ML ZrOF2 (structure type: NbOI2), in a form with no polar shift, on its own relaxed lattice
functional: DFT (LDA)
remark: not checked against measurements; it has no polar well
energy relative to the polar phase: 0.0 meV per 8-atom cell

NbOI2-type NbOClBr monolayer with Cl-bridged metal dimers (Cl and Br alternating on the bridges), lowest form kept from a search in a 1×1 cell, on the polar form's lattice, space group P2/m
functional: r2SCAN+rVV10
remark: not checked against measurements; only roughly relaxed, and may have returned to the polar or another known form
energy relative to the polar phase: 8 meV per 8-atom cell
absolute electrostatic potential step across it: 0.00 V
thickness between the outermost atomic planes: 3.91 Å

NbOI2-type NbOFCl monolayer with Cl-bridged metal dimers (Cl and F alternating on the bridges), in a form with the metals paired across the other halogen, from a polar start, on its own relaxed lattice
functional: DFT (r2SCAN)
remark: not checked against measurements
energy relative to the polar phase: 610.39 meV per 8-atom cell

an NbOI2-type monolayer of TiOCl2, in a form with no polar shift, on the polar form's lattice
functional: DFT (PBEsol)
remark: not checked against measurements
energy relative to the polar phase: 205.60 meV per 8-atom cell